| formula | symmetry | method | remark | bulk modulus K [GPa] |
|---|---|---|---|---|
| Mn2P | P4/nmm | SevenNet-l3i5 (machine-learned potential) | not the ground state | 179 |
| Y2IrPdC | P4/mmm | HSE06 | - | 129 |
| La2Sc4In3Ga3 | I4/mmm | PBEsol | - | 69 |
| LaAuAs | P3m1 | PBEsol | - | 90 |
| Zr2WTiSi4 | Pm | MACE-MPA-0 (machine-learned potential) | - | 155 |
| In5NP4 | I-4 | GFN1-xTB (tight binding) | - | 67 |
| In4Sn2TeS | I-4 | PET-MAD-S 1.6 (machine-learned potential) | - | 40 |
| ordered Ti0.25Hf0.75B | Pmm2 | PET-OMAD-S (machine-learned potential) | - | 175 |
| Pt2Te2SeS | Pm | PET-OMat-S (machine-learned potential) | - | 47 |
| Ge4SSe2Te | P4/mmm | PBEsol | - | 64 |
| Ag2SiSe3 | Cmc21 | PET-OMat-S (machine-learned potential) | - | 45 |
| Hf2SnSTe4Se | P1 | r2SCAN+D3(BJ) | doubtful: it relaxed to a cell whose proportions differ from the given one's by over 8% | 23 |